Calculated properties

Q: What does transition-state theory on optB88-vdW//r2SCAN+rVV10 give for the reaction C6H6N* + H2 → aniline + H* at a full inhibitor layer of aniline (bound by aniline + OH* → C6H6N* + H2O; 2.7 per nm²) on amorphous TiO2 with 4.1 OH per nm² (1.46 nm² cell, gas at 10 Pa) (remark: r2SCAN+rVV10 missed its lab check on layers' densities and losses; one patch of a glass that a learned potential made)?
A: The Arrhenius activation energy referenced to the adsorbed state at 250 °C is 1.18 eV, the decadic logarithm of the rate coefficient in s⁻¹ for reaction out of the adsorbed state at 250 °C is -0.9, the log10(k_−1/s⁻¹) for the reverse step at 250 °C is 7.4, the Arrhenius activation energy for desorption of the gaseous product at 250 °C is 1.19 eV, the 250 °C desorption rate constant of the gaseous product, as log10(k/s⁻¹) is 6.5 and the log10 γ (γ = reaction probability per collision) at 250 °C is -14.1.

Task: estimate the harmonic transition-state theory on RPBE//rev-vdW-DF2 result for the elementary step CH2C(O)O* + O* → CHC(O)O* + OH* on Ir(211).
Answer: log10(k_f/s⁻¹) at 200 °C, per site at unit coverages -5.5, log10(k_f/s⁻¹) at 300 °C, per site at unit coverages -2.3, log10(k_f/s⁻¹) at 400 °C, per site at unit coverages 0.0 and log10 of the site-normalized backward rate constant in s⁻¹ at unit coverages, 300 °C -0.4

Task: estimate the HSE06-D3(BJ)//r2SCAN+rVV10 result for the reaction H* + H* → H2(g) (recombinative desorption) at the two atoms of one dimer (Si-H and Si-H) on H-terminated Si(001)-(2×1) with a subsurface Ga neighbour (one atom, just below the reaction site) (2.36 nm² cell) (remark: r2SCAN+rVV10 missed its lab check on barriers).
Answer: reverse activation barrier measured from the adsorbed final state 0.63 eV

Q: What does DFT (LDA) give for wurtzite Al0.75Sc0.25N with Y on 16.7% of the cation sites ((0001) film at 0% biaxial strain, one quasi-random Al28Sc12Y8N48 cell, single domain) (remark: the same calculation in r2SCAN+rVV10 missed its lab check)?
A: The effective thin-film piezoelectric coefficient d33,f (substrate-clamped, along the surface normal) is 16.09 pm/V.

Task: estimate the DFT-r2SCAN result for an In atom (bonded to 5 O; 2.45 Å from the defect) at interstitial H (charge -1; as a hydroxyl; nearest metals In at 2.4 Å, In at 2.5 Å, In at 2.6 Å, Ga at 2.9 Å and In at 2.9 Å) in non-crystalline In-Ga oxide of metal composition In:Ga = 3:1 (remark: not checked against measurements; a learned potential made the glass; it may ionize in a larger cell; metals trap two of the electrons, and in HSE06 such forms are almost never as stable as charge +1; without the cell's charged background, about 0.2 eV higher per unit of positive charge; with the core hole its sign may differ).
Answer: In 1s XPS binding energy shift (initial-state approximation) referenced to the mean of all In sites in the defect-free film 0.07 eV and initial-state contribution to the In 1s binding energy shift, referenced to the same atom with no defect present 0.13 eV

Q: What does rev-vdW-DF2 give for the reaction MoNF5* → MoNF4* + F* on Mo/N-terminated β-Mo2N(001) (remark: this method missed its lab check)?
A: The forward activation barrier from the adsorbed reactant is 0.57 eV.

Task: estimate the ωB97M-V//ωB97X-D3(BJ) result for the gas-phase insertion reaction of SiF2 with GeCl4 giving GeCl3SiClF2.
Answer: enthalpy change of the reaction at 298 K -162.1 kJ/mol, Δ_rG(100 °C, 1 bar) -105.5 kJ/mol, Δ_rG(200 °C, 1 bar) -89.4 kJ/mol, Δ_rG(300 °C, 1 bar) -73.2 kJ/mol and Δ_rG(400 °C, 1 bar) -57.1 kJ/mol

Q: What does DFT-r2SCAN give for a Zn atom (bonded to 4 O; 3.90 Å from the defect) at an O vacancy (charge 0; the missing O was bonded to 1 Ga and 3 Zn; nearest metals Zn at 2.1 Å, Zn at 2.1 Å, Zn at 2.5 Å, Ga at 2.6 Å and Ga at 3.1 Å) in amorphous 1:3:6 indium-gallium-zinc oxide (remark: such values missed their lab check; a learned potential made the glass; the sign means little, as η is near 1)?
A: The C_Q(⁶⁷Zn) is -16.0 MHz and the η_Q is 1.

Q: What does PBE0-D3(BJ)//ωB97X-D3(BJ) give for the gas-phase dissociative electron attachment e⁻ + NbO2(OH) → NbO2⁻ + OH (remark: not checked against measurements)?
A: The thermochemical threshold at 0 K is 3.15 eV.

Q: What does r2SCAN-D4//ωB97X-D3(BJ) give for the electron-attachment-induced cleavage of vapor-phase CH2FCH2F into neutral CH2FCHF and the atomic hydrogen anion (parent molecule: 1,2-difluoroethane) (remark: not checked against measurements)?
A: The thermochemical threshold at 0 K is 3.27 eV.

Q: What does CCSD(T)//ωB97X-D3(BJ) give for the gas-phase dissociative ionization e⁻ + WO2(NMe2) → WO2⁺ + NMe2 + 2 e⁻ (remark: not checked against measurements)?
A: The thermochemical threshold at 0 K is 12.98 eV.

Q: What does DFT-HSE06 give for an O vacancy (charge +1; the missing O was bonded to 3 In; nearest metals In at 1.9 Å, In at 2.1 Å, In at 2.7 Å, Zn at 3.0 Å and Zn at 3.3 Å) in amorphous In-Zn oxide (In:Zn = 1:1) (remark: not checked against measurements; a learned potential made the glass)?
A: The energy relative to the average of the states with one more and one fewer electron (positive means this form is never stable) is 0.97 eV.